Calculated properties

* bixbyite yttrium oxide, Cu incorporated on the Y sublattice (CuY), charge 0, spin 1, on the Y site with 6 O at a mean 2.28 Å, about S6 symmetry, nucleus: Cu with 6 O at 2.13 Å, part of the defect and with the most spin: HSE06 hybrid DFT (remark: transition-metal guests' couplings missed their lab check; much of the isotropic part may be the PAW potential's error; the orbital term is left out, and may be large) smallest-magnitude principal value of the ⁶³Cu hyperfine tensor -287 MHz, intermediate-magnitude principal value of the ⁶³Cu hyperfine tensor -287 MHz, ⁶³Cu hyperfine A-tensor eigenvalue with the largest absolute value -357 MHz, core-polarization contribution to the isotropic hyperfine coupling constant of ⁶³Cu -156 MHz